cubic Si (Fd-3m), interstitial Mo at the Frank partial of interstitial type, Burgers vector 1/3⟨111⟩, line along ⟨110⟩, fault plane (111), core structure: 5/7 ring, with every atom fourfold, one defect per 15.4 Å of line
functional: dielectric-dependent r²SCAN hybrid on r²SCAN geometries
remark: the same calculation in r2SCAN missed its lab check
segregation energy to the dislocation for charge state 0, sign chosen so that positive means attraction: 0.77 eV